Computed values

We ran rSCAN on trigonal CaMn$_{2}$As$_{2}$ (space group P-3m1) (ε$_{biax}$ = +2% in the (0001) plane) and found that its largest single-site spin moment (m$_{max}$) is 4.081 μB.